Mg2NiCu3 [R-3m] was studied in LDA, where its computed band gap equals 0.00 eV.

Ga₃SbN₃As [P3m1, No. 156] was studied in HSE06, where its volume equals 15.8 Å³ per atom.

Within MS-B86bl, CaPtPb₂O₆ [Cmmm, No. 65] (uniaxially strained by +3% along [100]) is found to have an energy relative to the unstrained cell of 5.957 meV/atom and a uniaxial stress, positive in tension of 4.519 GPa.

BeCdZn₂S₄ [R3m, No. 160] (+1.5% isotropic strain within the (0001) plane) was studied in DSH, where its computed band gap equals 3.47 eV.

Within LDA, Ta4Nb3 [R-3m] is found to have a density of states within about 0.2 eV of the Fermi level of 1.362 states/eV per atom.

Fr₂CaZnI₆ [P3̄m1, No. 164] was studied in PET-MAD-S 1.6 (machine-learned potential), where its bulk modulus equals 11 GPa.

RhPdCuAl [F4̄3m, No. 216] (+3% isotropic strain within the (111) plane) was studied in PBEsol, where its computed band gap equals 0.00 eV.

Hf₄Si₂AsPTe₄ [I4̄2m, No. 121] was studied in HSE06+D3(BJ), where its density of states within about 0.4 eV of the Fermi level equals 0.197 states/eV per atom, its shear modulus (Hill average) equals 55.53 GPa, its Young's modulus (Hill average) equals 132.7 GPa, its highest zone-centre vibration of the computed cell equals 384.6 cm⁻¹, its energy of mixing from Hf2SiAsTe2 and Hf2SiPTe2 in the P-4m2 structure equals 1.501 meV/atom and its Poisson's ratio (Hill average) equals 0.195.